Formula & Space group & System & Theory & Remark & Result \\
\hline
wurtzite AlN & P63mc & vacancy of N, charge +1, atom: Al with 3 N at 1.87 to 1.88 Å, 1.9 Å from the defect & r2SCAN ΔSCF & such values missed their lab check, which had only other elements & core-level Al 2p binding-energy shift (relative to the perfect crystal) 0.70 eV; initial-state part of the Al 2p shift (relative to the perfect crystal) 1.10 eV; final-state (screening) part of the Al 2p shift (relative to the perfect crystal) -0.40 eV \\
alpha-Al2O3 & R-3c & Ga on Al's site, charge 0, atom: Al with 6 O at 1.85 to 1.97 Å, 3.5 Å from the defect & PBEsol ΔSCF on r2SCAN geometries & such values missed their lab check, which had only other elements & core-level Al 2p binding-energy shift (relative to the perfect crystal) -0.04 eV \\